MnTiWO6 (space group P-31c) by r2SCAN+U => ΔE_hull 61 meV per atom, ρ 6.19 g/cc
trigonal Sn4Ti8ON3 (space group P-3m1, no. 164) by r2SCAN meta-GGA => interband ε2 at 3 eV 11, interband ε2 at 5 eV 9.5
hexagonal Sn2Rh3Ac (space group P6/mmm, no. 191) by r2SCAN meta-GGA => n(Sn 5s) per atom summed over filled states 1.2, occupied Sn 5s band center relative to the Fermi level -8.35 eV, n(Sn 5p) per atom summed over filled states 2.6, occupied Sn 5p band center relative to the Fermi level -3.65 eV
orthorhombic Ni5Si (space group Cmmm, no. 65) by r2SCAN meta-GGA => bulk modulus 228 GPa